DFT results

We ran rev-vdW-DF2//r2SCAN+rVV10 on initially bare α-Al2O3(1-102), after replacing 4.1 O per nm² by 2 Cl each (1.22 nm² cell) (remark: a rebuilt layer, which a real surface needn't reach) and found that its shift of the vacuum level from the unmodified surface (against the potential deep in the slab) is 1.54 eV.
We ran r2SCAN+rVV10 on (0001)-oriented α-quartz SiO2 with 2 Cl in place of each of 1.4 O atoms per nm² of its originally bare, siloxane-bridged surface (1.44 nm² supercell) (remark: a rebuilt layer, which a real surface needn't reach) and found that its shift of the vacuum level from the unmodified surface (against the potential deep in the slab) is 0.02 eV.
When tetragonal SrTiO3(001) (SrO termination), clean at the outset, carrying 14.9 adsorbed HF per nm² (1.21 nm² supercell) is calculated with HSE06//r2SCAN+rVV10 (remark: a rebuilt layer, which a real surface needn't reach), the shift of the vacuum level from the unmodified surface (against the potential deep in the slab) is 3.15 eV.
When OH-covered bixbyite-type Y2O3(111) with 3.1 nm⁻² bridge-bonded OH, after one-for-one Br-for-OH exchange of 2.1 OH nm⁻² (1.94 nm² supercell) is calculated with rev-vdW-DF2//r2SCAN+rVV10, the shift of the vacuum level from the unmodified surface (against the potential deep in the slab) is 1.36 eV.
We ran HSE06//r2SCAN+rVV10 on I-adsorbed InP(110) (θ = 2.7 I/nm², initially adsorbate-free surface) (1.47 nm² supercell) (remark: a rebuilt layer, which a real surface needn't reach; r2SCAN+rVV10 missed its lab check on level shifts) and found that its shift of the vacuum level from the unmodified surface (against the potential deep in the slab) is 0.76 eV.
When H-terminated Ge(110) (one H per top Ge atom) with 4.4 H per nm² replaced by Cl (1.36 nm² supercell) is calculated with r2SCAN+rVV10 (remark: this method missed its lab check on level shifts), the shift of the vacuum level from the unmodified surface (against the potential deep in the slab) is 1.16 eV.
When initially bare GaN(10-10) after substitution of 3.0 N per nm², each by 3 Br (0.99 nm² supercell) is calculated with HSE06//r2SCAN+rVV10 (remark: a rebuilt layer, which a real surface needn't reach), the shift of the vacuum level from the unmodified surface (against the potential deep in the slab) is 1.23 eV.
We ran r2SCAN+rVV10 on the Si(111) surface with every top-layer Si capped by one OH, after 2.6 OH per nm² are exchanged for Cl (1.15 nm² supercell) (remark: this method missed its lab check on level shifts) and found that its shift of the vacuum level from the unmodified surface (against the potential deep in the slab) is 0.67 eV.
When initially bare monoclinic ZrO2(-111), after adsorbing 3.0 HF per nm² (1.33 nm² cell) is calculated with rev-vdW-DF2//r2SCAN+rVV10 (remark: a rebuilt layer, which a real surface needn't reach), the shift of the vacuum level from the unmodified surface (against the potential deep in the slab) is -0.23 eV.
When the fluorinated rutile GeO2(110) surface (5.6 terminal and 5.6 bridging F per nm²) after adsorption of 7.5 HF per nm² (1.07 nm² supercell) is calculated with rev-vdW-DF2//r2SCAN+rVV10 (remark: a rebuilt layer, which a real surface needn't reach; sensitive to the slab's thickness), the shift of the vacuum level from the unmodified surface (against the potential deep in the slab) is -0.53 eV.
When monolayer MoS2, after adsorbing 1.4 H per nm² (1.40 nm² cell) is calculated with r2SCAN+rVV10, the shift of the vacuum level from the unmodified surface (against the potential deep in the slab) is -0.25 eV.
We ran rev-vdW-DF2//r2SCAN+rVV10 on hexagonal La2O3(0001) with 11.6 HF nm⁻² adsorbed on the initially clean surface (1.20 nm² supercell) (remark: a rebuilt layer, which a real surface needn't reach) and found that its shift of the vacuum level from the unmodified surface (against the potential deep in the slab) is -0.40 eV.
We ran rev-vdW-DF2//r2SCAN+rVV10 on fluorinated anatase TiO2(001), with 4.7 terminal F per nm², after adsorbing 4.7 HF per nm² (1.28 nm² cell) (remark: a rebuilt layer, which a real surface needn't reach) and found that its shift of the vacuum level from the unmodified surface (against the potential deep in the slab) is -0.63 eV.
We ran HSE06//r2SCAN+rVV10 on diamond(111), with one H on each top C atom, after replacing 4.6 H per nm² by Cl (0.88 nm² supercell) (remark: r2SCAN+rVV10 missed its lab check on level shifts) and found that its shift of the vacuum level from the unmodified surface (against the potential deep in the slab) is 1.58 eV.
When hydroxylated rutile SnO2(110) with 4.7 terminal and 4.7 bridging OH per nm², 7.0 OH per nm² of which were then replaced by Br (1.29 nm² supercell) is calculated with RPBE//r2SCAN+rVV10 (remark: sensitive to the slab's thickness), the shift of the vacuum level from the unmodified surface (against the potential deep in the slab) is 0.32 eV.
We ran rev-vdW-DF2//r2SCAN+rVV10 on WO3(001) (monoclinic, initially bare) after O → S substitution at 3.7 nm⁻² (1.08 nm² supercell) and found that its shift of the vacuum level from the unmodified surface (against the potential deep in the slab) is -0.80 eV.
We ran rev-vdW-DF2//r2SCAN+rVV10 on wurtzite ZnO(10-10) with 11.9 H/nm² adsorbed on the bare surface (1.34 nm² supercell) (remark: a rebuilt layer, which a real surface needn't reach) and found that its shift of the vacuum level from the unmodified surface (against the potential deep in the slab) is -1.12 eV.
When clean Si0.5Ge0.5(100)-p(2×2) with asymmetric dimers after uptake of 9.8 Br/nm² (1.23 nm² supercell) is calculated with HSE06//r2SCAN+rVV10 (remark: a rebuilt layer, which a real surface needn't reach; one random arrangement of the alloy; r2SCAN+rVV10 missed its lab check on level shifts), the shift of the vacuum level from the unmodified surface (against the potential deep in the slab) is 0.47 eV.
We ran r2SCAN+rVV10 on the initially clean α-MoO3(010) surface after adsorption of 7.0 HBr molecules per nm² (1.29 nm² supercell) (remark: a rebuilt layer, which a real surface needn't reach; the slab may be too thin) and found that its shift of the vacuum level from the unmodified surface (against the potential deep in the slab) is -1.37 eV.
We ran RPBE//r2SCAN+rVV10 on NH2/H-terminated AlN(10-10) (NH2 on every top Al, H on every top N) with 4.3 NH2 nm⁻² exchanged for Br (0.93 nm² supercell) and found that its shift of the vacuum level from the unmodified surface (against the potential deep in the slab) is 0.75 eV.
When a rearranged form of bare β-Si3N4(0001), after adsorbing 5.3 H per nm² (1.50 nm² cell) is calculated with RPBE//r2SCAN+rVV10 (remark: a rebuilt layer, which a real surface needn't reach), the shift of the vacuum level from the unmodified surface (against the potential deep in the slab) is -0.96 eV.
When 4H-SiC(0001) with a full H monolayer on the surface Si atoms, after 1.0 nm⁻² of the H have been replaced by Cl (0.98 nm² supercell) is calculated with r2SCAN+rVV10 (remark: on the hexagonally stacked one of this polytype's two terraces; this method missed its lab check on level shifts), the shift of the vacuum level from the unmodified surface (against the potential deep in the slab) is 0.16 eV.
When a rearranged form of amorphous Ta2O5 with OH, after adsorbing 1.6 HCl per nm² (1.27 nm² cell) is calculated with HSE06//r2SCAN+rVV10 (remark: one patch of a glass that a learned potential made; the starting surface has a lower form), the shift of the vacuum level from the unmodified surface (against the potential deep in the slab) is 0.80 eV.
When initially bare Cu2O(111) after substitution of 0.8 O per nm², each by 2 Cl (1.24 nm² supercell) is calculated with RPBE//r2SCAN+rVV10 (remark: a rebuilt layer, which a real surface needn't reach; its electronic state is in doubt), the shift of the vacuum level from the unmodified surface (against the potential deep in the slab) is 0.33 eV.